DFT results

ScCoCuSn (F$\bar{4}$3m) by r2SCAN => density of states within about 0.2 eV of the Fermi level 0.739 states/eV per atom, mean Fermi velocity 3.328 10⁵ m/s, shear modulus (Hill average) 51.67 GPa, Young's modulus (Hill average) 137.3 GPa, elastic constant C11 173.7 GPa, elastic constant C12 114.2 GPa
MnCuZn6 (P4/mmm) by r2SCAN => calculated band gap 0.0 eV